Computed values

compound	symmetry	system	method	remark	result
MgGa2SiAs4	Aem2	-	DFT-LDA	doubtful: it includes the strain energy of another functional's geometry	energy of formation -0.27 eV per atom
Si6H16O4P2	P-1	-	rVV10	-	lowest optical phonon at the zone centre (negative if imaginary) 36.96 cm⁻¹
LaCoPtSi2	P4/nmm	no spin	OFR2	-	density of states within about 0.2 eV of the Fermi level 0.668 states/eV per atom
Au4Ge	I4/m	-	HISS+SOC	-	volume 17.4 Å³ per atom